Simulation summary

crystal  space group  system  theory  result
Rh2Si  Pnma, #62  DFT-r2SCAN optimised structure, b0 < a0 < c0  r2SCAN meta-GGA  Fermi velocity averaged over the Fermi surface 2.80 ×10⁵ m/s
gaseous Si2H3  -  name: disilenyl radical  ωB97M-V//ωB97X-D3(BJ)  Si 3p character of the excess-electron orbital in the relaxed anion 98 %; RMS radius of the excess-electron orbital in the relaxed anion 2.0 angstrom